Computed values

compound  space group  functional  result
VO(SO4)  No. 2  r2SCAN+U  splitting between the top valence band and the next same-spin band 0.00 eV; ΔE to VB top of opposite spin 1.09 eV
MnNb2Te4  C2/m  r2SCAN  slope of ln(magnetic moment) vs. ln(volume) 0.20; inverse volume compressibility 59.0 GPa
C11H9Br3Cu2N2O2  No. 2  r2SCAN+rVV10  shortest H–O bond length 0.98 Å; shortest H–C bond length 1.08 Å; shortest N–C bond length 1.34 Å; shortest C–O bond length 1.40 Å; shortest Cu–O bond length 1.94 Å; shortest Cu–Br bond length 2.35 Å
BiIn2Se4  No. 126  r2SCAN+rVV10  computed direct-gap volume deformation potential aV -0.57 eV; inverse volume compressibility 21.1 GPa